DFT results

At the DFT (PBE) level, Hf2SiN4 [I-42d] shows a hole effective mass (harmonic mean over directions) of 0.965 m₀.
According to vdW-DF-cx, HfLi8O6 [R-3] (at 2.5 GPa) has a hole effective mass (harmonic mean over directions) of 1.253 m₀.
According to DFT (PBEsol), SnTiCd2O6 [R3] (+1% biaxial strain in the (0001) plane) (remark: doubtful) has a hole effective mass (harmonic mean over directions) of 1.339 m₀.
According to DFT (PBE), Ga2Al3As5 [I-4m2] (at 6 GPa) has a hole effective mass (harmonic mean over directions) of 0.202 m₀.
At the GLLB-SC level, corundum-type gallium oxide (-2% uniaxial strain along [0001]) shows a hole effective mass (harmonic mean over directions) of 1.716 m₀.
According to rVV10, MoWTe4 [C2/m] (-1.5% uniaxial strain along [010], other dimensions held) (remark: doubtful) has a hole effective mass (harmonic mean over directions) of 0.631 m₀.
According to rSCAN, Al2GaIn2Sb5 [Cm] (-1.5% biaxial strain in the (001) plane) has a hole effective mass (harmonic mean over directions) of 0.119 m₀, a strain energy per atom of 4.146 meV per atom and an average of the two in-plane principal stresses (tension taken as positive) of -1.386 GPa.
At the DFT (r2SCAN) level, HfGeSi2O8 [C2/m] shows a hole effective mass (harmonic mean over directions) of 1.481 m₀.
According to SCAN, SnSrO2 [P4mm] (remark: doubtful) has a hole effective mass (harmonic mean over directions) of 0.679 m₀.
At the DFT (PBEsol) level, matlockite-type BaFI [P4/nmm] (-2.25% uniaxial strain along [110]) (remark: doubtful: it relaxed to a cell whose proportions differ from the given one's by over 8%) shows a hole effective mass (harmonic mean over directions) of 0.840 m₀, a strain energy per atom of 2.247 meV per atom and a uniaxial stress σ (positive in tension) of -1.112 GPa.
According to r²SCAN+D3(BJ), Mg2GeO4 [P-3m1] (+1.6% uniaxial strain along [11-20]) has a hole effective mass (harmonic mean over directions) of 6.917 m₀.
At the LAK level, Ru4Ge3Si [R3] (remark: doubtful: the gap is so narrow that the bands may be inverted) shows a hole effective mass (harmonic mean over directions) of 1.197 m₀.
At the r²SCAN+D3(BJ) level, SnSi4C5 [P3m1] shows a hole effective mass (harmonic mean over directions) of 0.603 m₀.
According to rev-vdW-DF2, boron nitride [P-6m2] (+3% biaxial strain in the (0001) plane) (remark: doubtful) has a hole effective mass (harmonic mean over directions) of 0.974 m₀.
According to DFT (PBEsol), GaAlN2 [P-6m2] has a hole effective mass (harmonic mean over directions) of 0.446 m₀.
According to DFT (PBE), Al2GaLuO6 [R3] (remark: doubtful) has a hole effective mass (harmonic mean over directions) of 2.200 m₀.
At the DFT (PBE) level, HfZrO4 [P-4m2] (-0.8% uniaxial strain along [110]) (remark: doubtful) shows a hole effective mass (harmonic mean over directions) of 1.270 m₀.
According to DFT (PBE), Al2Sc2YN5 [R3m] (at 6 GPa) (remark: doubtful: the gap is so narrow that the bands may be inverted) has a hole effective mass (harmonic mean over directions) of 0.435 m₀.
At the LDA+U level, TaSbO5 [I4mm] (remark: doubtful) shows a hole effective mass (harmonic mean over directions) of 1.461 m₀.
At the DFT (PBEsol) level, paraelectric lithium niobate [R-3c] (at 6 GPa) (remark: doubtful) shows a hole effective mass (harmonic mean over directions) of 0.839 m₀.
According to DFT (PBE), an ultrathin sheet of ScSnSbTe4 has a hole effective mass (harmonic mean over directions) of 0.198 m₀.
At the DFT (PBE) level, Zr3Hf3N4O6 [Cm] (remark: doubtful) shows a hole effective mass (harmonic mean over directions) of 1.422 m₀.
According to DFT (PBEsol), Rb2PtS2 [Immm] (-3.6% uniaxial strain along [100]) has a hole effective mass (harmonic mean over directions) of 1.383 m₀.
According to rSCAN, TiSiC2 [P6_3mc] has a hole effective mass (harmonic mean over directions) of 0.641 m₀.